## Cu$_{4}$Sc$_{4}$O$_{4}$SSe$_{3}$ (space group P4mm, No. 99)
PBEsol results
CBM effective mass: 1.70 m0

## Al$_{4}$Ni$_{3}$Rh (space group Im-3m, No. 229)
PET-OMat-S (machine-learned potential) results
formation energy: -0.73 eV atom⁻¹

## MnRu3Ga2 (space group P-3m1), on the lattice of MnNi3Ga2
HSE06 results
lowest optical-branch frequency at the BZ center (negative for an imaginary mode): 165.9 1/cm

## SnCu$_{2}$Te$_{3}$ (space group Imm2, No. 44), P = 6 GPa
r2SCAN results
N(E) within ~0.2 eV of E$_{F}$: 0.062 states/eV per atom

## AlGaNP (space group P1)
PBEsol results
atomic volume: 15.2 Å3/atom

## Ti6CN5 (space group P-31m)
rSCAN results
formation energy: -1.70 eV atom⁻¹

## Pt$_{2}$CdMgO$_{6}$ (space group R3, No. 146)
PBEsol results
remark: doubtful
direction-averaged optical dielectric constant: 11.00
orientationally averaged refractive index in the long-wavelength limit: 3.316

## ScGe (space group Cmcm), +1.6% biaxial strain in the (001) plane
PBEsol results
atomic volume: 19.0 Å3/atom

## double perovskite NbLa$_{2}$LiO$_{6}$, shear strain of +4.5% between the [001] and [010] directions
HSE06 results
calculated direct gap E$_{g}$,dir: 5.159 eV
strain energy per atom: 5.515 meV/atom
shearing stress (τ): 3.043 GPa

## SnPb$_{2}$Zn$_{2}$S$_{5}$ (space group R3m, No. 160)
PBEsol results
formation energy: -0.49 eV atom⁻¹

## PtSrGe$_{3}$ (space group Fmm2, No. 42)
OFR2 results
N(E) within ~0.4 eV of E$_{F}$: 0.316 states/eV per atom

## Cd$_{2}$Si$_{2}$P$_{3}$Sb (space group C2, No. 5)
r2SCAN results
remark: doubtful
static dielectric constant ε$_{0}$: 13.5

## Ir$_{2}$B$_{3}$ (space group P6$_{3}$/mmc, No. 194)
r2SCAN results
atomic volume: 10.2 Å3/atom

## Hf2ZrGa3Al6 (space group Fmmm), at 2 GPa
PBEsol results
N(E) within ~0.4 eV of E$_{F}$: 0.310 states/eV per atom

## Al$_{2}$Ga$_{2}$In$_{3}$P$_{7}$ (space group R3m, No. 160)
PET-OMat-S (machine-learned potential) results
lowest optical-branch frequency at the BZ center (negative for an imaginary mode): 35.81 1/cm

## AlZn$_{2}$Y (space group Amm2, No. 38)
PBEsol results
bulk modulus: 83 GPa